Calculated properties

| compound | space group | functional | remark | ΔE_mix vs. F-43m ScPtSb and F-43m ScPtBi [meV per atom] |
|---|---|---|---|---|
| Sc2Pt2BiSb | P-4m2 | HSE06 | doubtful: it includes the strain energy of another functional's geometry | 2.381 |